Relaxed structures from a DFT study of interstitial Cu at the Al core of the 30° Shockley partial in AlAs (F-43m)

They can include metastable forms and reference structures, such as a clean host or a free molecule. Learned potentials proposed many of the starting structures, and made any amorphous part.

The defect in the perfect supercell (Al288As288Cu, charge -1), relaxed in r2SCAN:
577
Lattice="20.8685 -19.675 0 20.8685 19.675 0 0 0 16.0646" pbc="T T T"
Al 20.878 -19.659 0.003
As 20.873 -17.202 0.002
Al 23.191 -16.391 0.002
As 16.23 -13.931 0.001
As 23.189 -13.931 0.001
Al 18.549 -13.115 0.001
Al 25.507 -13.114 0.001
As 11.594 -10.656 -0.001
As 18.549 -10.655 0.001
As 25.506 -10.655 0.001
Al 13.911 -9.835 0
Al 20.868 -9.836 0.001
Al 27.825 -9.837 0.002
As 13.913 -7.376 0
As 20.868 -7.377 0.001
As 27.821 -7.378 0.002
Al 9.274 -6.559 -0.001
Al 16.231 -6.557 0.001
Al 23.187 -6.558 0.001
Al 30.14 -6.559 0.002
As 9.278 -4.099 0.001
As 16.232 -4.098 0.001
As 23.188 -4.099 0.002
As 30.148 -4.099 0.003
As 37.077 -4.083 0.01
Al 4.634 -3.285 0.004
Al 11.594 -3.279 0.001
Al 18.551 -3.278 0.001
Al 25.508 -3.28 0.002
Al 32.472 -3.283 0.004
As 4.641 -0.823 0.002
As 11.595 -0.82 0.001
As 18.551 -0.82 0.001
As 25.509 -0.821 0.001
As 32.467 -0.822 0.002
Al 6.956 -0.004 0.001
Al 13.913 0.001 0.001
Al 20.871 0 0.001
Al 27.828 -0.001 0.001
Al 34.789 -0.007 0.004
As 6.956 2.457 0.002
As 13.914 2.459 0.002
As 20.871 2.457 0.001
As 27.826 2.459 0
As 34.783 2.457 0.002
Al 9.273 3.276 0.001
Al 16.234 3.28 0.001
Al 23.19 3.28 -0.001
Al 30.146 3.278 0.001
Al 37.1 3.284 0.002
As 9.271 5.735 0.001
As 16.235 5.736 0.002
As 30.144 5.738 -0.001
Al 11.591 6.553 0.002
Al 18.554 6.563 0.004
Al 32.462 6.559 0
As 11.583 9.009 0.002
As 18.561 9.019 0.017
Al 13.901 9.824 0.003
Al 23.237 13.094 -0.002
As 23.189 15.565 0.018
Al 16.188 13.059 0.069
Al 18.59 16.456 0.07
Al 19.521 13.251 1.677
Al 19.71 -16.391 2.011
As 19.709 -13.931 2.01
As 26.667 -13.933 2.01
Al 15.071 -13.113 2.009
Al 22.028 -13.114 2.01
As 15.071 -10.654 2.008
As 22.027 -10.655 2.01
As 28.981 -10.658 2.011
Al 10.433 -9.837 2.007
Al 17.39 -9.836 2.009
Al 24.346 -9.837 2.01
As 10.436 -7.378 2.007
As 17.391 -7.376 2.009
As 24.345 -7.378 2.01
As 31.289 -7.38 2.014
Al 12.753 -6.557 2.008
Al 19.709 -6.557 2.009
Al 26.664 -6.559 2.01
Al 33.606 -6.562 2.018
As 5.802 -4.1 2.01
As 12.755 -4.098 2.009
As 19.71 -4.098 2.009
As 26.667 -4.1 2.009
As 33.622 -4.103 2.017
Al 8.116 -3.28 2.009
Al 15.072 -3.278 2.009
Al 22.029 -3.279 2.01
Al 28.987 -3.281 2.01
Al 35.942 -3.279 2.03
As 1.174 -0.796 2.007
As 8.117 -0.821 2.01
As 15.073 -0.82 2.01
As 22.03 -0.821 2.009
As 28.987 -0.821 2.009
As 35.945 -0.818 2.016
Al 3.486 0.012 2.007
Al 10.433 -0.002 2.01
Al 17.392 0.001 2.01
Al 24.349 0 2.008
Al 31.308 -0.003 2.01
Al 38.257 0.017 2.018
As 3.484 2.47 2.011
As 10.432 2.456 2.01
As 17.392 2.458 2.01
As 24.349 2.458 2.008
As 31.305 2.458 2.008
As 38.257 2.474 2.013
Al 5.801 3.283 2.01
Al 12.75 3.274 2.01
Al 19.711 3.279 2.009
Al 26.667 3.28 2.007
Al 33.624 3.279 2.009
As 12.745 5.729 2.011
As 19.712 5.733 2.01
As 26.666 5.738 2.006
As 33.622 5.739 2.008
Al 15.063 6.547 2.007
Al 8.116 6.559 2.01
Al 22.031 6.553 2.015
Al 28.984 6.559 2.006
As 15.055 8.996 2.008
As 22.034 9.002 2.022
As 28.984 9.018 2.005
Al 10.432 9.836 2.011
Al 17.376 9.798 2.042
Al 24.343 9.84 2.003
As 24.363 12.296 2.022
Al 26.67 13.116 2.014
Al 22.061 16.423 2.043
As 17.313 12.225 2.079
As 19.752 15.674 2.08
As 20.78 12.36 3.849
As 20.868 -17.212 4.019
Al 23.187 -16.394 4.019
As 16.23 -13.929 4.019
As 23.187 -13.934 4.019
Al 18.549 -13.114 4.019
Al 25.505 -13.117 4.018
As 11.595 -10.657 4.015
As 18.549 -10.654 4.018
As 25.504 -10.657 4.019
Al 13.912 -9.835 4.016
Al 20.868 -9.836 4.018
Al 27.823 -9.838 4.019
As 13.913 -7.376 4.016
As 20.868 -7.377 4.017
As 27.819 -7.379 4.02
Al 9.278 -6.559 4.018
Al 16.231 -6.557 4.017
Al 23.186 -6.558 4.018
Al 30.138 -6.559 4.022
As 9.278 -4.099 4.017
As 16.233 -4.098 4.017
As 23.189 -4.099 4.017
As 30.142 -4.099 4.02
As 37.114 -4.108 4.028
Al 4.645 -3.287 4.022
Al 11.594 -3.279 4.017
Al 18.551 -3.278 4.017
Al 25.508 -3.28 4.017
Al 32.464 -3.284 4.021
As 4.639 -0.822 4.016
As 11.595 -0.82 4.018
As 18.552 -0.82 4.018
As 25.508 -0.822 4.016
As 32.466 -0.822 4.019
As 39.41 -0.795 4.029
Al -0.001 -0.001 4.017
Al 6.955 -0.002 4.018
Al 13.914 0.001 4.018
Al 20.871 0 4.017
Al 27.828 -0.001 4.016
Al 34.787 0.001 4.021
As 6.957 2.459 4.018
As 13.914 2.459 4.018
As 20.871 2.457 4.017
As 27.827 2.458 4.015
As 34.781 2.462 4.019
Al 9.275 3.278 4.018
Al 16.233 3.282 4.018
Al 23.191 3.276 4.018
Al 30.146 3.278 4.016
Al 37.098 3.286 4.021
As 9.274 5.737 4.019
As 16.234 5.738 4.016
As 23.193 5.731 4.018
As 30.145 5.738 4.014
Al 11.592 6.558 4.019
Al 18.56 6.554 4.022
Al 25.508 6.56 4.015
Al 32.463 6.558 4.016
As 11.592 9.016 4.019
As 18.566 9.003 4.03
As 25.507 9.017 4.013
Al 13.914 9.839 4.017
Al 27.823 9.836 4.014
Al 20.86 9.907 3.993
As 13.887 12.297 4.029
As 27.834 12.295 4.017
Al 23.12 13.102 3.993
As 23.207 15.566 4.031
Al 16.21 13.095 4.06
Al 18.563 16.424 4.061
Al 19.73 13.102 5.945
Al 19.709 -16.394 6.027
As 19.708 -13.934 6.027
As 26.664 -13.937 6.026
Al 15.07 -13.112 6.026
Al 22.027 -13.116 6.026
As 15.071 -10.653 6.025
As 22.026 -10.656 6.026
As 28.982 -10.658 6.027
Al 10.435 -9.837 6.023
Al 17.39 -9.836 6.026
Al 24.345 -9.838 6.027
As 10.44 -7.378 6.024
As 17.391 -7.376 6.025
As 24.343 -7.379 6.026
As 31.291 -7.379 6.032
Al 12.755 -6.556 6.025
Al 19.709 -6.557 6.025
Al 26.661 -6.559 6.027
Al 33.608 -6.558 6.033
As 5.805 -4.1 6.03
As 12.756 -4.097 6.025
As 19.71 -4.099 6.025
As 26.665 -4.1 6.026
As 33.623 -4.098 6.03
Al 8.119 -3.281 6.027
Al 15.073 -3.277 6.025
Al 22.029 -3.28 6.025
Al 28.985 -3.28 6.028
Al 35.946 -3.283 6.027
As 1.158 -0.821 6.026
As 8.117 -0.82 6.026
As 15.074 -0.819 6.026
As 22.03 -0.822 6.025
As 28.986 -0.821 6.025
As 35.94 -0.821 6.03
Al 3.476 -0.004 6.024
Al 10.434 0 6.026
Al 17.392 0.002 6.026
Al 24.35 -0.003 6.025
Al 31.306 -0.001 6.025
Al 38.254 0.013 6.033
As 3.478 2.458 6.026
As 10.436 2.46 6.026
As 17.393 2.46 6.026
As 24.351 2.454 6.024
As 31.304 2.459 6.024
As 38.256 2.472 6.032
Al 5.795 3.277 6.026
Al 12.754 3.281 6.026
Al 19.714 3.278 6.028
Al 26.668 3.278 6.023
Al 33.622 3.28 6.027
As 12.755 5.739 6.026
As 19.714 5.732 6.03
As 26.669 5.736 6.021
As 33.622 5.74 6.025
Al 8.114 6.557 6.026
Al 15.075 6.562 6.024
Al 22.026 6.574 6.013
Al 28.986 6.558 6.023
As 15.073 9.019 6.026
As 22.019 9.034 5.997
As 28.987 9.016 6.021
Al 10.433 9.836 6.027
Al 17.395 9.841 6.022
Al 24.338 9.844 6.017
As 17.401 12.297 6.044
As 24.328 12.301 5.997
Al 26.65 13.115 6.012
As 19.713 15.567 6.044
Al 22.026 16.391 6.022
As 20.867 -17.218 8.035
Al 23.186 -16.399 8.034
As 16.228 -13.929 8.035
As 23.186 -13.938 8.034
Al 18.548 -13.116 8.035
Al 25.504 -13.118 8.034
As 11.595 -10.656 8.031
As 18.548 -10.656 8.034
As 25.504 -10.658 8.034
Al 13.912 -9.834 8.032
Al 20.867 -9.837 8.034
Al 27.824 -9.838 8.035
As 13.915 -7.375 8.032
As 20.866 -7.378 8.034
As 27.818 -7.379 8.036
Al 9.273 -6.559 8.027
Al 16.233 -6.556 8.033
Al 23.185 -6.559 8.034
Al 30.136 -6.559 8.038
As 9.281 -4.099 8.034
As 16.233 -4.097 8.034
As 23.187 -4.1 8.034
As 30.144 -4.099 8.036
As 37.098 -4.097 8.041
Al 4.636 -3.283 8.034
Al 11.597 -3.278 8.034
Al 18.551 -3.277 8.034
Al 25.506 -3.281 8.034
Al 32.467 -3.279 8.036
As 4.637 -0.822 8.034
As 11.596 -0.819 8.034
As 18.552 -0.819 8.034
As 25.509 -0.823 8.033
As 32.461 -0.819 8.035
As 39.415 -0.822 8.035
Al 6.955 -0.002 8.034
Al 13.914 0.002 8.034
Al 20.872 -0.001 8.034
Al 27.827 -0.001 8.033
Al 34.782 -0.004 8.036
As 6.956 2.458 8.034
As 13.915 2.461 8.034
As 20.873 2.455 8.034
As 27.827 2.458 8.031
As 34.781 2.459 8.035
Al 9.275 3.279 8.034
Al 16.234 3.283 8.034
Al 23.19 3.282 8.028
Al 30.145 3.278 8.032
Al 37.097 3.287 8.037
As 9.276 5.739 8.034
As 16.234 5.741 8.034
As 23.188 5.74 8.02
As 30.145 5.738 8.031
Al 11.596 6.56 8.034
Al 18.554 6.562 8.034
Al 25.507 6.56 8.027
Al 32.462 6.56 8.032
As 11.596 9.019 8.035
As 18.553 9.019 8.035
As 25.507 9.017 8.021
Al 13.917 9.841 8.034
Al 20.875 9.842 8.015
Al 27.824 9.838 8.027
As 13.914 12.3 8.035
As 20.866 12.299 7.986
As 27.824 12.297 8.02
Al 16.241 13.118 8.039
Al 23.185 13.11 8.015
As 23.188 15.573 8.035
Al 18.552 16.386 8.039
Al 20.866 19.67 8.034
Al 19.709 -16.398 10.043
As 19.708 -13.937 10.042
As 26.665 -13.938 10.042
Al 15.069 -13.11 10.041
Al 22.026 -13.118 10.042
As 15.07 -10.652 10.041
As 22.026 -10.658 10.042
As 28.984 -10.658 10.043
Al 10.434 -9.837 10.039
Al 17.389 -9.835 10.041
Al 24.344 -9.839 10.042
As 10.438 -7.377 10.035
As 17.39 -7.376 10.041
As 24.342 -7.379 10.042
As 31.299 -7.378 10.041
Al 12.754 -6.556 10.039
Al 19.709 -6.557 10.042
Al 26.66 -6.559 10.043
Al 33.619 -6.558 10.042
As 5.802 -4.1 10.04
As 12.756 -4.097 10.042
As 19.71 -4.098 10.042
As 26.664 -4.1 10.041
As 33.624 -4.098 10.044
Al 8.117 -3.28 10.04
Al 15.074 -3.277 10.042
Al 22.029 -3.28 10.042
Al 28.983 -3.28 10.041
As 1.158 -0.824 10.044
As 8.117 -0.82 10.041
As 15.074 -0.819 10.041
As 22.03 -0.822 10.042
As 28.984 -0.82 10.042
As 35.94 -0.822 10.044
Al 3.476 -0.005 10.043
Al 10.434 0.001 10.042
Al 17.392 0.002 10.042
Al 24.35 -0.001 10.039
Al 31.304 0 10.043
Al 38.258 0.002 10.043
As 3.477 2.457 10.043
As 10.436 2.46 10.042
As 17.393 2.46 10.042
As 24.35 2.456 10.036
As 31.303 2.46 10.041
As 38.257 2.463 10.041
Al 5.795 3.277 10.042
Al 12.755 3.282 10.042
Al 19.713 3.279 10.04
Al 26.667 3.279 10.039
Al 33.621 3.281 10.041
As 12.756 5.74 10.043
As 19.713 5.735 10.04
As 26.667 5.737 10.035
As 33.621 5.741 10.04
Al 8.116 6.558 10.042
Al 15.076 6.562 10.043
Al 22.033 6.555 10.032
Al 28.985 6.558 10.037
As 15.075 9.02 10.044
As 22.034 9.01 10.021
As 28.986 9.017 10.035
Al 10.436 9.837 10.044
Al 17.397 9.84 10.047
Al 24.35 9.836 10.031
As 17.395 12.298 10.042
As 24.356 12.294 10.021
Al 19.712 13.115 9.997
Al 26.67 13.115 10.031
As 19.71 15.572 10.042
Al 22.028 16.389 10.047
Al 35.947 -3.284 10.053
As 16.229 -13.93 12.048
As 23.186 -13.937 12.05
Al 18.549 -13.114 12.049
Al 25.505 -13.118 12.05
As 11.594 -10.656 12.047
As 18.549 -10.655 12.049
As 25.504 -10.658 12.05
Al 13.911 -9.834 12.049
Al 20.867 -9.837 12.05
Al 27.823 -9.839 12.049
As 13.912 -7.375 12.048
As 20.867 -7.377 12.05
As 27.819 -7.379 12.048
Al 9.281 -6.558 12.044
Al 16.23 -6.557 12.049
Al 30.138 -6.559 12.048
As 9.278 -4.098 12.049
As 16.233 -4.098 12.05
As 30.14 -4.099 12.049
Al 4.641 -3.285 12.05
Al 11.594 -3.278 12.049
Al 18.551 -3.278 12.05
Al 32.461 -3.283 12.049
As 11.596 -0.819 12.049
As 18.552 -0.82 12.049
As 25.508 -0.82 12.049
As 32.464 -0.821 12.05
As 39.414 -0.815 12.049
Al 6.955 -0.002 12.05
Al 13.914 0.002 12.049
Al 20.871 0 12.05
Al 34.784 0.003 12.049
As 6.957 2.459 12.05
As 13.915 2.46 12.05
As 20.871 2.458 12.049
As 27.826 2.459 12.048
As 34.779 2.464 12.048
Al 9.275 3.279 12.05
Al 16.233 3.283 12.05
Al 23.192 3.274 12.044
Al 30.145 3.279 12.049
Al 37.098 3.285 12.048
As 23.194 5.728 12.038
As 30.143 5.739 12.047
Al 18.558 6.558 12.05
Al 25.509 6.558 12.044
Al 32.462 6.559 12.049
As 25.509 9.016 12.042
Al 20.88 9.823 12.03
Al 27.826 9.836 12.043
As 13.907 12.299 12.048
As 20.892 12.281 11.987
As 27.836 12.295 12.037
Al 16.231 13.106 12.048
Al 23.205 13.112 12.03
Al 18.56 16.4 12.048
As 20.868 -17.219 12.052
Al 23.185 -16.398 12.051
Al 23.186 -6.558 12.05
As 23.188 -4.1 12.05
As 37.106 -4.103 12.063
Al 25.508 -3.279 12.05
As 4.638 -0.822 12.052
Al 27.827 -0.001 12.05
As 9.276 5.739 12.05
As 16.234 5.74 12.052
Al 11.595 6.56 12.051
As 11.598 9.019 12.052
As 18.558 9.013 12.052
Al 13.921 9.841 12.055
As 23.195 15.571 12.052
Al 20.868 19.666 12.055
Al 33.605 -6.559 14.047
Al 38.254 0.017 14.048
Al 22.033 6.546 14.044
As 22.036 8.996 14.035
As 17.383 12.272 14.042
As 24.37 12.296 14.035
Al 19.794 13.056 14.037
Al 26.678 13.117 14.043
As 19.73 15.592 14.043
Al 19.71 -16.392 14.058
As 19.709 -13.932 14.057
As 26.665 -13.937 14.058
Al 15.071 -13.113 14.057
Al 22.028 -13.115 14.058
As 15.071 -10.654 14.057
As 22.027 -10.655 14.057
As 28.981 -10.659 14.057
Al 10.433 -9.837 14.055
Al 17.389 -9.836 14.057
Al 24.346 -9.837 14.058
As 10.436 -7.377 14.055
As 17.39 -7.376 14.057
As 24.345 -7.378 14.058
As 31.289 -7.381 14.055
Al 12.753 -6.557 14.057
Al 19.708 -6.557 14.058
Al 26.664 -6.559 14.058
As 5.801 -4.099 14.059
As 12.755 -4.098 14.057
As 19.71 -4.098 14.058
As 26.666 -4.099 14.058
As 33.616 -4.102 14.054
Al 8.116 -3.279 14.058
Al 15.072 -3.278 14.058
Al 22.029 -3.279 14.058
Al 28.987 -3.28 14.06
Al 35.932 -3.273 14.066
As 1.163 -0.82 14.064
As 8.118 -0.82 14.057
As 15.073 -0.82 14.058
As 22.03 -0.821 14.058
As 28.987 -0.821 14.058
As 35.941 -0.813 14.054
Al 3.478 0 14.062
Al 10.435 0 14.057
Al 17.392 0.001 14.057
Al 24.349 -0.001 14.057
Al 31.308 -0.002 14.059
As 3.48 2.461 14.058
As 10.435 2.459 14.058
As 17.392 2.458 14.057
As 24.349 2.457 14.056
As 31.305 2.458 14.057
As 38.257 2.474 14.055
Al 5.797 3.279 14.058
Al 12.754 3.279 14.058
Al 19.711 3.279 14.059
Al 26.667 3.28 14.056
Al 33.623 3.279 14.059
As 12.753 5.736 14.058
As 19.711 5.735 14.059
As 26.666 5.738 14.054
As 33.622 5.739 14.057
Al 8.115 6.557 14.058
Al 15.072 6.558 14.062
Al 28.984 6.559 14.055
As 15.073 9.014 14.064
As 28.984 9.018 14.054
Al 10.431 9.836 14.058
Al 17.399 9.821 14.066
Al 24.347 9.838 14.051
Al 22.047 16.394 14.067
Cu 18.308 14.107 15.633
As 20.968 12.226 16.024
As 39.416 -0.767 16.061
As 23.187 5.737 16.063
Al 25.505 6.56 16.062
As 25.506 9.018 16.06
Al 20.907 9.798 16.063
Al 27.823 9.839 16.062
As 13.862 12.282 16.061
As 27.826 12.298 16.062
